Relaxed structures from a DFT study of the reaction O-La(C5H5)2* + H2O → O-La(C5H5)(OH)* + CpH (co-reactant's ligand exchange; following O-H* + LaCp3 → O-La(C5H5)2* + CpH; the grafted La is bonded to two O and two OH of the surface) on α-cristobalite SiO2(101) with 4.9 single silanols per nm²

They can include metastable forms, forms that only their symmetry keeps from distorting, and reference structures, such as a clean host or a free molecule. Many lattices were held, and may come from another functional. Learned potentials proposed many of the starting structures, and made any amorphous part.

A slab (5 C, 21 H, 1 La, 65 O and 32 Si atoms), relaxed in r2SCAN+rVV10 with the first 40 atoms held:
124
Lattice="12.8567 0 0 -2.0524 12.6918 0 0 0 25" pbc="T T F"
H 7.08 2.814 6
H 3.353 5.987 6
H -0.375 9.16 6
H 8.755 12.333 6
H 1.73 0.184 6.474
H 10.859 3.357 6.474
H 7.132 6.53 6.474
H 3.405 9.703 6.474
O 5.86 1.102 7.332
O 2.133 4.275 7.332
O 11.262 7.448 7.332
O 7.535 10.621 7.332
Si 6.589 2.542 7.355
Si 2.862 5.715 7.355
Si -0.866 8.888 7.355
Si 8.264 12.061 7.355
Si 2.254 0.294 7.843
O 9.266 0.518 7.774
Si 11.383 3.467 7.843
O 5.539 3.691 7.774
Si 7.656 6.64 7.843
O 1.812 6.864 7.774
Si 3.929 9.813 7.843
O 10.942 10.037 7.774
O 0 2.816 7.898
O 9.129 5.989 7.898
O 5.402 9.162 7.898
O 1.675 12.335 7.898
Si 5.232 0.017 8.345
O 2.383 1.84 8.29
Si 1.505 3.19 8.345
O 11.512 5.013 8.29
Si 10.634 6.363 8.345
O 7.785 8.186 8.29
Si 6.907 9.536 8.345
O 4.058 11.358 8.29
O 7.806 2.577 8.414
O 4.078 5.75 8.414
O 0.351 8.923 8.414
O 9.48 12.096 8.414
Si 5.375 4.894 8.846
Si 9.107 1.722 8.851
O 10.408 2.677 8.867
O 6.682 5.844 8.866
Si 1.653 8.065 8.852
O 2.954 9.025 8.866
Si 10.778 11.237 8.852
O -0.772 12.188 8.868
O 5.286 0.619 9.843
O 1.53 3.82 9.83
O 10.655 6.961 9.845
O 6.924 10.191 9.82
O 5.135 4.324 10.331
O 1.47 7.492 10.349
O 10.552 10.658 10.343
O 8.921 1.161 10.356
O 0.07 2.144 11.223
O 5.509 8.469 11.202
Si 4.561 0.428 11.267
Si 0.868 3.56 11.278
O 9.2 5.331 11.33
Si 10.023 6.728 11.31
Si 6.267 9.895 11.257
O 1.72 11.706 11.274
O 3.598 1.674 11.551
O -0.152 4.769 11.616
O 9.012 7.953 11.622
O 5.204 11.069 11.621
Si 9.398 1.352 11.892
Si 5.632 4.507 11.857
Si 1.949 7.701 11.883
Si 11.05 10.852 11.872
O 7.093 3.83 12.012
O 10.867 0.745 12.141
O 3.428 7.098 12.117
O -0.342 10.199 12.06
O 9.459 2.899 12.349
O 5.808 6.067 12.257
O 2.055 9.27 12.266
O -1.666 12.415 12.253
O 5.718 0.406 12.442
Si 12.423 1.111 12.371
O 1.999 3.543 12.426
Si 8.6 4.271 12.392
O 11.182 6.732 12.432
Si 4.979 7.448 12.356
O 7.424 9.932 12.384
Si 1.184 10.624 12.361
Si 5.023 12.229 12.72
O 8.34 0.522 12.804
Si 3.345 2.71 12.806
O 4.585 3.773 12.827
Si -0.333 5.882 12.787
O 0.905 6.924 12.83
Si 8.749 9.076 12.757
O 10.007 10.089 12.847
O -0.218 1.789 13.836
O 8.694 4.993 13.848
O 5.202 8.17 13.805
O 1.4 11.352 13.791
H 6.109 8.144 14.146
H 0.693 1.8 14.165
O 3.22 1.91 14.165
O -0.466 5.19 14.24
O 8.384 8.364 14.176
O 4.71 11.593 14.202
H -0.59 4.235 14.274
H 4.78 10.633 14.306
H 8.806 7.517 14.365
H 7.498 2.356 14.454
H 8.4 4.487 14.616
H 1.251 11.031 14.727
La 4.737 0.522 15.193
H 5.419 3.864 15.28
C 6.965 2.259 15.392
C 5.873 3.046 15.825
H 7.986 0.515 16.336
O 1.644 11.566 16.288
C 7.212 1.269 16.376
C 5.433 2.531 17.063
H 1.375 11.102 17.082
C 6.266 1.438 17.407
H 4.613 2.919 17.654
H 6.194 0.841 18.308

A slab (5 C, 21 H, 1 La, 65 O and 32 Si atoms), relaxed in r2SCAN+rVV10 with the first 40 atoms held:
124
Lattice="12.8567 0 0 -2.0524 12.6918 0 0 0 25" pbc="T T F"
H 7.08 2.814 6
H 3.353 5.987 6
H -0.375 9.16 6
H 8.755 12.333 6
H 1.73 0.184 6.474
H 10.859 3.357 6.474
H 7.132 6.53 6.474
H 3.405 9.703 6.474
O 5.86 1.102 7.332
O 2.133 4.275 7.332
O 11.262 7.448 7.332
O 7.535 10.621 7.332
Si 6.589 2.542 7.355
Si 2.862 5.715 7.355
Si -0.866 8.888 7.355
Si 8.264 12.061 7.355
Si 2.254 0.294 7.843
O 9.266 0.518 7.774
Si 11.383 3.467 7.843
O 5.539 3.691 7.774
Si 7.656 6.64 7.843
O 1.812 6.864 7.774
Si 3.929 9.813 7.843
O 10.942 10.037 7.774
O 0 2.816 7.898
O 9.129 5.989 7.898
O 5.402 9.162 7.898
O 1.675 12.335 7.898
Si 5.232 0.017 8.345
O 2.383 1.84 8.29
Si 1.505 3.19 8.345
O 11.512 5.013 8.29
Si 10.634 6.363 8.345
O 7.785 8.186 8.29
Si 6.907 9.536 8.345
O 4.058 11.358 8.29
O 7.806 2.577 8.414
O 4.078 5.75 8.414
O 0.351 8.923 8.414
O 9.48 12.096 8.414
Si 5.373 4.895 8.847
Si 9.107 1.722 8.852
O 10.408 2.676 8.866
O 6.682 5.843 8.866
Si 1.652 8.065 8.852
O 2.953 9.024 8.866
Si 10.778 11.237 8.853
O -0.771 12.187 8.867
O 5.289 0.613 9.845
O 1.53 3.819 9.831
O 10.661 6.968 9.841
O 6.927 10.191 9.82
O 5.125 4.329 10.332
O 1.469 7.493 10.349
O 10.553 10.658 10.344
O 8.918 1.161 10.358
O 0.077 2.141 11.225
O 5.505 8.471 11.198
Si 4.562 0.426 11.267
Si 0.875 3.556 11.282
O 9.212 5.329 11.313
Si 10.028 6.73 11.305
Si 6.267 9.895 11.254
O 1.713 11.708 11.281
O 3.605 1.678 11.543
O -0.147 4.763 11.623
O 9.011 7.948 11.619
O 5.207 11.073 11.611
Si 9.395 1.354 11.894
Si 5.631 4.51 11.855
Si 1.948 7.701 11.882
Si 11.047 10.85 11.875
O 7.098 3.84 11.986
O 10.864 0.748 12.138
O 3.427 7.097 12.115
O -0.345 10.199 12.065
O 9.457 2.902 12.346
O 5.806 6.07 12.259
O 2.055 9.27 12.267
O -1.672 12.412 12.26
O 5.716 0.4 12.445
Si 12.421 1.11 12.372
O 2.01 3.541 12.427
Si 8.604 4.278 12.378
O 11.185 6.732 12.429
Si 4.976 7.451 12.354
O 7.422 9.927 12.383
Si 1.182 10.623 12.365
Si 5.024 12.226 12.717
O 8.336 0.526 12.808
Si 3.354 2.705 12.806
O 4.598 3.767 12.834
Si -0.332 5.881 12.79
O 0.905 6.925 12.83
Si 8.746 9.069 12.756
O 10.004 10.082 12.845
O -0.224 1.795 13.835
O 8.689 5.008 13.831
O 5.197 8.18 13.8
O 1.4 11.343 13.799
H 6.103 8.156 14.143
H 0.684 1.793 14.174
O 3.231 1.89 14.157
H 7.122 2.661 14.202
O -0.471 5.196 14.245
O 8.379 8.353 14.172
O 4.714 11.569 14.191
H -0.579 4.24 14.285
H 8.782 7.494 14.348
H 4.747 10.605 14.267
H 8.378 4.501 14.592
H 1.295 11.001 14.734
La 4.756 0.506 15.184
C 6.809 2.441 15.216
H 5.124 3.865 15.53
H 8.145 0.747 15.785
C 5.739 3.058 15.906
C 7.321 1.403 16.034
O 1.734 11.51 16.291
C 5.58 2.391 17.139
H 1.532 11.005 17.08
C 6.559 1.371 17.219
H 4.85 2.633 17.902
H 6.708 0.696 18.053
